Calculated properties

## WC-type zirconium monotelluride, (10-10)-plane biaxial strain: +2.4%, cell clamped out of plane
PET-OMat-S (machine-learned potential) results
lowest optical phonon at the zone centre (negative if imaginary): 182.3 cm⁻¹

## AgAuRb₂S₂ (P-6m2)
PBEsol results
lowest optical phonon at the zone centre (negative if imaginary): 39.90 cm⁻¹